Computed values

| Compound | System | Theory | Wiberg bond order (WBO) of the silicon–bromine bond to the leaving group |
|---|---|---|---|
| intermediate in the aqueous cleavage of the Si-Br bond of Si(SiH3)3-Br (a cluster model of silicon after a halogen's etch) by H3PO4 | 3 further explicit waters, etchant at 1 mol/L, associative path; at this point: adduct | ωB97M-V/SMD//B3LYP-D4 | 0.26 |